{"compound": "HfO4Zr", "space_group": "Pc", "system": "nearest-neighbor Y_Hf–C_O pair, polar orthorhombic phase, Hf and Zr in alternate (001) planes, charge 0, spin 1/2, on the O site with 2 Hf and 2 Zr at a mean 2.19 Å, about C1 symmetry, nucleus: O with 2 Zr at 2.03 to 2.17 Å and 1 Hf at 2.11 Å, 2.69 Å from the atom with the most spin", "method": "PBEsol on HSE06 geometries", "remark": "this charge is never the stable one", "¹⁷O Fermi contact term [MHz]": -8.97, "¹⁷O anisotropic HFCC A_aniso (A∥ = A_iso + 2A_aniso) [MHz]": -5.41, "CQ(¹⁷O) [MHz]": 1.04, "atomic spin population (Voronoi partitioning) [electrons]": 0.040}
{"compound": "hydroxylated α-Al2O3(0001) surface (15.3 bridging OH nm⁻²)", "system": "reaction Ru(chd)(CO)3 → Ru(chd)(CO)2* + CO (neutral ligand's displacement; chd = 1,3-cyclohexadiene), lateral cell area of 1.37 nm²", "method": "r²SCAN+rVV10", "remark": "not checked against measurements; a higher saddle may lie on the way; a lower path may exist; the path ends above the lowest product, and the step's own rise may be far lower; the saddle may be that of another motion", "overall kinetic barrier for reaction and desorption (largest cumulative climb between any state and a later one) [eV]": 2.03}
{"compound": "amorphous oxide of In and Zn in the atomic ratio 1:3", "system": "O atom (bonded to 2 In and 2 Zn; 3.16 Å from the defect) at an O vacancy holding one H (charge +1; as H on metal; the missing O was bonded to 1 In and 3 Zn; nearest metals Zn at 1.7 Å, Zn at 2.2 Å, In at 2.2 Å, Zn at 2.5 Å and Zn at 3.2 Å)", "method": "r2SCAN", "remark": "not checked against measurements; a learned potential made the glass; without the cell's charged background, about 0.2 eV higher per unit of positive charge; with the core hole its sign may differ", "initial-state contribution to the O 1s binding energy shift from the average over O atoms in the defect-free film [eV]": 0.19, "defect-induced initial-state shift in the O 1s binding energy of the same atom [eV]": 0.15}
{"compound": "fragmentation of surface-bound Mo(NH2)(PF3)5 into surface-bound Mo(PF3)5 and NH2 on the (001) face of beta-Mo2N terminated by molybdenum and nitrogen", "method": "harmonic transition-state theory on r²SCAN+rVV10//rev-vdW-DF2", "remark": "the same calculation in rev-vdW-DF2 missed its lab check on barriers; further bonds break past the saddle", "200 °C forward rate constant, log10(k/s⁻¹)": 7.6, "300 °C forward rate constant, log10(k/s⁻¹)": 8.5, "400 °C forward rate constant, log10(k/s⁻¹)": 9.1, "300 °C reverse rate constant per site at unit coverages, log10(k/s⁻¹)": -4.4}